Calculated properties

- Mg segregated at the Σ9 (221)[1-10] symmetric tilt grain boundary in fcc Ir, area per solute atom of 0.89 nm²: PBEsol (remark: only its sign in r2SCAN was checked against measurements) change in ideal work of separation per segregant atom, Rice-Wang thermodynamic model, segregant at its most favourable site on either fracture surface (negative if embrittling) -1.26 eV
- Ar-doped Cu(111)/bcc Ta(110) coincidence interface, area per solute 0.78 nm², surface cell ratio 14:10, relative rotation 10.2°, residual Ta strain 3.1% / -2.7%: PBEsol (remark: the same calculation in r2SCAN missed its lab check; an idealized interface, with no sites tried inside the Ta; the conductor would break within itself first) Rice-Wang strengthening energy per solute atom (positive = strengthening, negative = embrittling), solute remaining on the Ta surface -5.31 eV
- Ru segregated to the coincidence interface between Rh(111) and N-terminated wurtzite AlN(000-1), one solute per 0.75 nm² of interface, lattice-matched at 4:3 surface cells with a 30° twist, mismatch strain of -0.1% and -0.1% taken up by AlN: PBEsol (remark: the same calculation in r2SCAN missed its lab check; an idealized interface, with no sites tried inside the AlN) Rice-Wang strengthening energy per solute atom (positive = strengthening, negative = embrittling), solute remaining on the Rh surface -0.01 eV
- titanium segregated at the W(001)∥TiN(001) coincidence interface, one solute per 0.80 nm² of interface, lattice-matched at 8:9 surface cells with a 45° twist, mismatch strain of -0.2% and -0.2% taken up by TiN: r2SCAN (remark: this method missed its lab check; an idealized interface, with no sites tried inside the TiN) ΔW_sep per solute atom (Rice-Wang), solute on the TiN fracture surface, negative for embrittlement 3.38 eV, change in interfacial work of separation ΔW_sep per area, solute on the TiN side after fracture 0.67 J/m²
- Co in place of Si at the MoSi2(110) (tetragonal) / TiN(111) (Ti-terminated) coincidence interface, one solute per 0.71 nm² of interface, lattice-matched at 4:9 surface cells with a 0.1° twist, mismatch strain of 0.9% and 0.6% taken up by TiN: RPBE (remark: the same calculation in r2SCAN missed its lab check; an idealized interface, with no sites tried inside the TiN; the conductor would break within itself first) ΔW_sep per solute atom (Rice-Wang), solute on the TiN fracture surface, negative for embrittlement 0.54 eV
- nickel at the Σ11 (113)[1-10] symmetric tilt boundary of body-centered cubic Mo, area per solute atom of 0.99 nm²: PBEsol (remark: only its sign in r2SCAN was checked against measurements) change in ideal work of separation per segregant atom, Rice-Wang thermodynamic model, segregant at its most favourable site on either fracture surface (negative if embrittling) -0.02 eV
- Cu_Al substitutional defect at the Al3Sc(111)/Ru(0001) coincidence-lattice interface, area per solute 0.87 nm², surface cell ratio 3:13, relative rotation 16.1°, residual Ru strain 2.7% / 2.7%: RPBE (remark: the same calculation in r2SCAN missed its lab check; an idealized interface, with no sites tried inside the Ru; the conductor would break within itself first) ΔW_sep per solute atom (Rice-Wang), solute on the Al3Sc fracture surface, negative for embrittlement 0.32 eV
- Al in place of Mo at the CSL interface of tetragonal MoSi2(110) with β-Si3N4(0001), one solute per 0.53 nm² of interface, lattice-matched at 3:1 surface cells with a 29.9° twist, mismatch strain of 3.1% and 2.8% taken up by Si3N4: r2SCAN (remark: this method missed its lab check; an idealized interface, with no sites tried inside the Si3N4; the fracture surfaces are metastable; may not be fully relaxed) ΔW_sep per solute atom (Rice-Wang), solute on the MoSi2 fracture surface, negative for embrittlement 0.17 eV, change in interfacial work of separation ΔW_sep per area, solute on the MoSi2 side after fracture 0.05 J/m²
- B at a Σ = 13 (320)[001] symmetric tilt GB in face-centred cubic Cu, area per solute atom of 0.69 nm²: r2SCAN (remark: only its sign was checked against measurements) change in ideal work of separation per segregant atom, Rice-Wang thermodynamic model, segregant at its most favourable site on either fracture surface (negative if embrittling) 0.51 eV, segregation-induced change in ideal work of fracture per unit area, solute at its most stable site on either fracture surface 0.12 J/m²
- Ag at the Σ3 (112)[1-10] symmetric tilt grain boundary in fcc Rh, one solute atom per 0.71 nm²: RPBE (remark: only its sign in r2SCAN was checked against measurements) change in ideal work of separation per segregant atom, Rice-Wang thermodynamic model, segregant at its most favourable site on either fracture surface (negative if embrittling) -1.09 eV
- scandium segregated at the Mo(001)∥TiN(001) coincidence interface, one solute per 0.79 nm² of interface, lattice-matched at 8:9 surface cells with a 45° twist, mismatch strain of -0.7% and -0.7% taken up by TiN: RPBE (remark: the same calculation in r2SCAN missed its lab check; an idealized interface, with no sites tried inside the TiN) ΔW_sep per solute atom (Rice-Wang), solute on the TiN fracture surface, negative for embrittlement 3.01 eV
- Ta at the coincidence interface of Ir(111) with β-Si3N4(0001), one solute atom per 1.60 nm², matched at 25:3 surface cells, rotated by 30°, Si3N4 strained by 3.2% and 3.2%: PBEsol (remark: the same calculation in r2SCAN missed its lab check; an idealized interface, with no sites tried inside the Si3N4; the fracture surfaces are metastable; includes a transfer of charge that parted faces wouldn't have) ΔW_sep per solute atom (Rice-Wang), solute on the Si3N4 fracture surface, negative for embrittlement 3.22 eV